{"compound": "gaseous GeMeI", "system": "name: iodo(methyl)germanium", "method": "G0W0@ωB97X-D3(BJ)//ωB97X-D3(BJ)", "remark": "not checked against measurements", "binding energy of occupied level 6 (counted from the highest, with levels of like energy grouped) [eV]": 21.0, "binding energy of occupied level 7 (counted from the highest, with levels of like energy grouped) [eV]": 22.6}